Compound  Case  Functional  Remark  ¹⁷O quadrupole coupling constant (C_Q) [MHz]
amorphous InGaZnO$_4$ with a low mass density of 5.53 g cm⁻³  O atom (bonded to 1 Ga and 2 Zn; 2.51 Å from the defect) at interstitial H (charge -1; as H on metal; nearest metals Zn at 1.8 Å, In at 1.9 Å, Zn at 2.5 Å, Ga at 2.8 Å and In at 3.1 Å)  HSE06 on r²SCAN geometries  such values missed their lab check; a learned potential made the glass; usually not the lowest form at this charge  5.33